Formula	System	Method	Remark	Result
amorphous In-Ga-Zn oxide (In:Ga:Zn = 1:2:1)	O atom (bonded to 2 Ga and 1 Zn at 1.83 to 2.02 Å), defect-free, quenched sample 6	DFT-r2SCAN	such values missed their lab check; a learned potential made the glass	¹⁷O QCC (C_Q) 5.29 MHz; ηQ 0.59
a-In–Ga–Zn–O with cation ratio In:Ga:Zn = 3:2:1	O atom (bonded to 2 In and 2 Ga at 2.04 to 2.23 Å), quenched sample no. 7, free of defects	HSE06 on r²SCAN geometries	such values missed their lab check; a learned potential made the glass	¹⁷O QCC (C_Q) -2.30 MHz
a-In–Ga–Zn–O with cation ratio In:Ga:Zn = 1:3:2	O atom (bonded to 1 In, 1 Ga and 2 Zn; 3.27 Å from the defect) at an O vacancy holding two H (charge 0; as two H on metals; the missing O was bonded to 1 Ga and 3 Zn; nearest metals Zn at 1.7 Å, Zn at 2.0 Å, Ga at 2.3 Å, Zn at 2.9 Å and Ga at 3.2 Å)	DFT-r2SCAN	such values missed their lab check; a learned potential made the glass	¹⁷O QCC (C_Q) 3.14 MHz; ηQ 0.54
amorphous In-Ga mixed oxide with a molar In-to-Ga ratio of 1:2	O atom (bonded to 1 In and 2 Ga; 3.88 Å from the defect) (the higher in coupling of 2 such) at an O vacancy holding two H (charge +2; as one H on metal and a hydroxyl; the missing O was bonded to 2 Ga; nearest metals Ga at 1.8 Å, Ga at 2.0 Å, Ga at 2.7 Å, In at 3.3 Å and In at 3.5 Å)	HSE06 on r²SCAN geometries	such values missed their lab check; a learned potential made the glass	¹⁷O QCC (C_Q) 5.61 MHz
amorphous In-Ga-Zn oxide (In:Ga:Zn = 2:3:1)	O atom (bonded to 3 In and 1 Ga; 3.16 Å from the defect) at an O vacancy (charge 0; the missing O was bonded to 1 In, 1 Ga and 1 Zn; nearest metals In at 1.8 Å, Ga at 2.0 Å, Zn at 2.2 Å, In at 3.3 Å and In at 3.5 Å)	DFT-r2SCAN	such values missed their lab check; a learned potential made the glass; includes a lasting rearrangement of the glass	¹⁷O QCC (C_Q) 2.80 MHz; ηQ 0.50
a-In–Ga–Zn–O with cation ratio In:Ga:Zn = 3:1:1	O atom (bonded to 1 In, 1 Ga and 1 Zn; to 2 In, 1 Ga and 1 Zn without the defect; 3.05 Å from the defect) at an O vacancy (charge 0; the missing O was bonded to 2 In and 1 Ga; nearest metals In at 1.4 Å, Ga at 1.8 Å, In at 2.9 Å, In at 3.3 Å and Zn at 3.5 Å)	LAK on r²SCAN geometries	such values missed their lab check; a learned potential made the glass; includes a lasting rearrangement of the glass	¹⁷O QCC (C_Q) 5.37 MHz
amorphous In-Zn mixed oxide with a molar In-to-Zn ratio of 2:1	O atom (bonded to 2 In and 1 Zn at 2.06 to 2.11 Å), quenched sample no. 7, free of defects	DFT-r2SCAN	such values missed their lab check; a learned potential made the glass	¹⁷O QCC (C_Q) -1.75 MHz; ηQ 0.55
amorphous In-Ga-Zn oxide (In:Ga:Zn = 2:1:3)	O atom (bonded to 2 Ga and 2 Zn; 3.99 Å from the defect) at an O vacancy holding one H (charge -1; as H on metal; the missing O was bonded to 2 In, 1 Ga and 1 Zn; nearest metals In at 1.8 Å, In at 2.2 Å, Ga at 2.4 Å, Zn at 2.8 Å and Zn at 3.4 Å)	DFT-r2SCAN	such values missed their lab check; a learned potential made the glass; it may ionize in a larger cell; metals trap two of the electrons, and in HSE06 such forms are almost never as stable as charge +1; includes a lasting rearrangement of the glass	¹⁷O QCC (C_Q) 2.16 MHz; ηQ 0.05
amorphous In-Zn mixed oxide with a molar In-to-Zn ratio of 5:1	O atom (bonded to 2 In and 1 Zn at 1.89 to 2.12 Å), quenched sample no. 5, free of defects	DFT-r2SCAN	such values missed their lab check; a learned potential made the glass	¹⁷O QCC (C_Q) 5.01 MHz; ηQ 0.10
a-In–Ga–Zn–O with cation ratio In:Ga:Zn = 2:1:2	O atom (bonded to 2 In and 1 Ga; 2.75 Å from the defect) at an O vacancy with one H 3.5 Å away (charge -1; as H on metal; the missing O was bonded to 2 In and 1 Zn; the metals nearest to the vacant site are In at 1.6 Å, Zn at 1.7 Å, Zn at 1.8 Å, In at 3.6 Å and Zn at 4.0 Å)	DFT-r2SCAN	such values missed their lab check; a learned potential made the glass; metals trap two of the electrons, and in HSE06 such forms are almost never as stable as charge +1	¹⁷O QCC (C_Q) 5.88 MHz; ηQ 0.36
amorphous Ga-Zn mixed oxide with a molar Ga-to-Zn ratio of 1:5	O atom (bonded to 1 Ga and 2 Zn; 3.26 Å from the defect) at an O vacancy with one H 2.5 Å away (charge -1; as H on metal; the missing O was bonded to 1 Ga and 3 Zn; the metals nearest to the vacant site are Ga at 1.6 Å, Zn at 1.6 Å, Zn at 1.7 Å, Zn at 2.5 Å and Ga at 3.2 Å)	DFT-r2SCAN	such values missed their lab check; a learned potential made the glass; metals trap two of the electrons, and in HSE06 such forms are almost never as stable as charge +1	¹⁷O QCC (C_Q) 4.65 MHz; ηQ 0.57
amorphous In-Ga oxide (In:Ga = 1:5)	O atom (bonded to 3 Ga; 3.76 Å from the defect) at an O vacancy (charge +2; the missing O was bonded to 3 Ga; nearest metals Ga at 1.8 Å, Ga at 2.3 Å, Ga at 2.4 Å, Ga at 2.5 Å and In at 3.5 Å)	HSE06 on r²SCAN geometries	such values missed their lab check; a learned potential made the glass	¹⁷O QCC (C_Q) 5.47 MHz